We ran r2SCAN with spin–orbit coupling on ZnCaGe in P63/mmc (after r2SCAN structural relaxation) and found that its G/A (ballistic) across (0001) is 0.0506 ×10¹⁵ S/m², its G/A (ballistic) across (10-10) is 0.0507 ×10¹⁵ S/m², its G/A (ballistic) across (11-20) is 0.0510 ×10¹⁵ S/m² and its G/A (ballistic) across (10-11) is 0.0516 ×10¹⁵ S/m².